Relaxed structures from a DFT study of the reaction CCTBA → CO* + C11H10Co2O5* (dissociative adsorption) on bare Mo(110)

They can include metastable forms and reference structures, such as a clean host or a free molecule. Learned potentials proposed many of the starting structures, and made any amorphous part.

A slab (C12Co2H10Mo64O6), relaxed in r2SCAN+rVV10 with the first 32 atoms held:
94
Lattice="10.8912 0 0 -3.6304 10.2683 0 0 0 30" pbc="T T F"
Mo 0.908 1.284 6
Mo 3.63 1.284 6
Mo 6.353 1.284 6
Mo 9.076 1.284 6
Mo 0 3.851 6
Mo 2.723 3.851 6
Mo 5.446 3.851 6
Mo 8.168 3.851 6
Mo -0.908 6.418 6
Mo 1.815 6.418 6
Mo 4.538 6.418 6
Mo 7.261 6.418 6
Mo -1.815 8.985 6
Mo 0.908 8.985 6
Mo 3.63 8.985 6
Mo 6.353 8.985 6
Mo 0 0 8.223
Mo 2.723 0 8.223
Mo 5.446 0 8.223
Mo 8.168 0 8.223
Mo -0.908 2.567 8.223
Mo 1.815 2.567 8.223
Mo 4.538 2.567 8.223
Mo 7.261 2.567 8.223
Mo -1.815 5.134 8.223
Mo 0.908 5.134 8.223
Mo 3.63 5.134 8.223
Mo 6.353 5.134 8.223
Mo -2.723 7.701 8.223
Mo 0 7.701 8.223
Mo 2.723 7.701 8.223
Mo 5.446 7.701 8.223
Mo 3.609 1.246 10.404
Mo 5.489 3.886 10.408
Mo 8.174 3.866 10.448
Mo 7.281 6.439 10.429
Mo -1.829 8.953 10.419
Mo 0.89 8.973 10.437
Mo 6.348 8.992 10.45
Mo 0.909 1.274 10.46
Mo 6.349 1.29 10.504
Mo 9.049 1.297 10.483
Mo 0.011 3.843 10.47
Mo 2.709 3.866 10.458
Mo -0.889 6.405 10.463
Mo 1.826 6.404 10.469
Mo 4.547 6.424 10.468
Mo 3.595 8.993 10.459
Mo 4.435 2.625 12.47
Mo -2.717 7.691 12.547
Mo -0.909 2.574 12.557
Mo 0.989 5.085 12.61
Mo 6.403 5.12 12.601
Mo 9.053 5.127 12.582
Mo 0.015 7.739 12.575
Mo 2.738 7.707 12.585
Mo 5.445 7.759 12.576
Mo -0.901 10.21 12.585
Mo 4.65 10.216 12.64
Mo -3.608 10.253 12.565
Mo 1.751 2.561 12.709
Mo 3.636 5.207 12.71
Mo 5.444 0.041 12.807
Mo 7.237 2.583 12.847
C 3.742 1.334 13.983
C 5.584 3.62 14.019
C 6.812 0.851 14.124
O 2.473 1.183 14.345
O 5.166 4.846 14.353
O 8.041 0.974 14.523
Co 5.339 1.922 14.792
H 2.883 4.029 15.462
O 3.269 8.506 16.119
H 2.089 2.7 16.316
C 2.584 9.4 16.325
C 6.135 2.145 16.538
C 2.635 3.635 16.452
C 4.836 2.444 16.63
H 4.961 5.183 16.557
O -1.192 9.621 16.696
C -0.148 10.084 16.678
Co 5.139 0.484 16.785
H 7.123 2.465 16.834
H 1.976 4.354 16.946
C 3.896 3.422 17.289
C 4.633 4.753 17.501
H 3.963 5.466 17.989
H 5.505 4.61 18.143
C 5.404 0.322 18.507
H 2.942 1.934 18.574
C 3.48 2.878 18.665
H 2.822 3.604 19.148
H 4.347 2.727 19.31
O 5.605 0.199 19.626

A slab (C12Co2H10Mo64O6), relaxed in r2SCAN+rVV10 with the first 32 atoms held:
94
Lattice="10.8912 0 0 -3.6304 10.2683 0 0 0 30" pbc="T T F"
Mo 0.908 1.284 6
Mo 3.63 1.284 6
Mo 6.353 1.284 6
Mo 9.076 1.284 6
Mo 0 3.851 6
Mo 2.723 3.851 6
Mo 5.446 3.851 6
Mo 8.168 3.851 6
Mo -0.908 6.418 6
Mo 1.815 6.418 6
Mo 4.538 6.418 6
Mo 7.261 6.418 6
Mo -1.815 8.985 6
Mo 0.908 8.985 6
Mo 3.63 8.985 6
Mo 6.353 8.985 6
Mo 0 0 8.223
Mo 2.723 0 8.223
Mo 5.446 0 8.223
Mo 8.168 0 8.223
Mo -0.908 2.567 8.223
Mo 1.815 2.567 8.223
Mo 4.538 2.567 8.223
Mo 7.261 2.567 8.223
Mo -1.815 5.134 8.223
Mo 0.908 5.134 8.223
Mo 3.63 5.134 8.223
Mo 6.353 5.134 8.223
Mo -2.723 7.701 8.223
Mo 0 7.701 8.223
Mo 2.723 7.701 8.223
Mo 5.446 7.701 8.223
Mo 0.904 1.264 10.435
Mo 3.605 1.252 10.408
Mo 5.464 3.901 10.41
Mo -0.899 6.415 10.446
Mo 4.549 6.428 10.449
Mo 7.276 6.445 10.427
Mo -1.84 8.959 10.418
Mo 6.372 1.276 10.461
Mo 9.059 1.288 10.467
Mo 0.019 3.822 10.457
Mo 2.73 3.851 10.509
Mo 8.173 3.861 10.464
Mo 1.838 6.397 10.485
Mo 0.899 8.984 10.46
Mo 3.617 8.994 10.472
Mo 6.334 8.999 10.464
Mo 4.625 2.494 12.472
Mo 8.158 7.703 12.543
Mo 0.027 0.024 12.571
Mo 8.099 0.059 12.609
Mo -0.914 2.585 12.583
Mo -1.753 5.15 12.577
Mo 0.818 5.219 12.645
Mo 6.331 5.181 12.582
Mo -0.02 7.711 12.565
Mo 2.725 7.712 12.556
Mo 5.444 7.682 12.581
Mo -0.965 10.253 12.575
Mo 7.329 2.599 12.707
Mo 1.821 10.215 12.719
Mo 1.853 2.58 12.807
Mo 3.652 5.12 12.869
C 3.566 1.437 13.993
C 5.163 3.947 14.023
C 2.152 4.125 14.135
O 3.893 0.196 14.342
O 6.466 3.916 14.323
O 1.847 5.325 14.534
Co 3.647 3.127 14.819
H 0.39 2.521 15.451
H 1.588 0.328 15.561
O 6.273 0.356 16.048
C 5.671 1.269 16.39
C 0.432 2.569 16.543
C 1.716 0.419 16.642
C 2.905 2.648 16.596
C 3.361 3.906 16.577
H 0.391 3.619 16.839
H 3.09 4.917 16.841
H -0.451 2.058 16.935
H -0.974 10.205 16.915
Co 4.833 2.72 16.962
C 6.056 4.028 17.015
C 1.7 1.884 17.073
H -2.736 10.151 17.123
O 6.775 4.904 17.153
C 1.681 1.955 18.611
C 4.839 2.344 18.677
H 2.482 1.357 19.043
H 0.731 1.556 18.972
H 1.779 2.984 18.963
O 4.926 2.096 19.791

A slab (C12Co2H10Mo64O6), relaxed in r2SCAN+rVV10 with the first 32 atoms held:
94
Lattice="10.8912 0 0 -3.6304 10.2683 0 0 0 30" pbc="T T F"
Mo 0.908 1.284 6
Mo 3.63 1.284 6
Mo 6.353 1.284 6
Mo 9.076 1.284 6
Mo 0 3.851 6
Mo 2.723 3.851 6
Mo 5.446 3.851 6
Mo 8.168 3.851 6
Mo -0.908 6.418 6
Mo 1.815 6.418 6
Mo 4.538 6.418 6
Mo 7.261 6.418 6
Mo -1.815 8.985 6
Mo 0.908 8.985 6
Mo 3.63 8.985 6
Mo 6.353 8.985 6
Mo 0 0 8.223
Mo 2.723 0 8.223
Mo 5.446 0 8.223
Mo 8.168 0 8.223
Mo -0.908 2.567 8.223
Mo 1.815 2.567 8.223
Mo 4.538 2.567 8.223
Mo 7.261 2.567 8.223
Mo -1.815 5.134 8.223
Mo 0.908 5.134 8.223
Mo 3.63 5.134 8.223
Mo 6.353 5.134 8.223
Mo -2.723 7.701 8.223
Mo 0 7.701 8.223
Mo 2.723 7.701 8.223
Mo 5.446 7.701 8.223
Mo 3.621 1.233 10.41
Mo 5.46 3.87 10.428
Mo 8.172 3.878 10.429
Mo 7.277 6.434 10.421
Mo -1.828 8.956 10.42
Mo 6.34 8.991 10.45
Mo 0.908 1.275 10.459
Mo 6.345 1.276 10.484
Mo 9.053 1.31 10.475
Mo 0.013 3.846 10.471
Mo 2.707 3.848 10.453
Mo -0.894 6.414 10.461
Mo 1.83 6.396 10.465
Mo 4.537 6.422 10.474
Mo 0.921 8.962 10.465
Mo 3.605 9 10.469
Mo 4.491 2.608 12.497
Mo -0.883 2.572 12.583
Mo 0.974 5.092 12.588
Mo 9.044 5.131 12.572
Mo 6.406 5.174 12.619
Mo -2.709 7.714 12.557
Mo -0.03 7.69 12.556
Mo 5.485 7.715 12.557
Mo -0.933 10.235 12.58
Mo 4.641 10.267 12.648
Mo 7.259 10.265 12.568
Mo 1.789 2.554 12.67
Mo 7.242 2.618 12.739
Mo 3.642 5.159 12.69
Mo 2.769 7.677 12.682
Mo 1.762 10.197 12.845
C 5.428 3.682 14.021
C 4.11 1.061 14.184
O 2.774 1.346 14.232
C 7.525 1.352 14.316
O 5.145 4.923 14.393
C 2.182 8.928 14.529
Co 5.686 2.011 14.743
O 8.21 0.451 14.828
O 2.765 7.883 14.847
Co 1.257 10.184 15.722
H 2.816 3.646 15.809
C -0.395 9.668 16.103
O -1.434 9.316 16.426
C 6.096 1.436 16.503
C 4.895 1.966 16.532
H 2.071 2.189 16.48
C 2.642 3.084 16.73
H 4.928 4.618 16.887
C 2.05 9.326 17.031
H 7.008 1.293 17.062
C 3.963 2.733 17.412
H 2.041 3.702 17.399
C 4.708 4.031 17.779
O 2.531 8.764 17.901
H 5.645 3.811 18.295
H 3.166 0.988 18.447
H 4.078 4.63 18.441
C 3.697 1.912 18.681
H 4.631 1.657 19.186
H 3.081 2.494 19.37
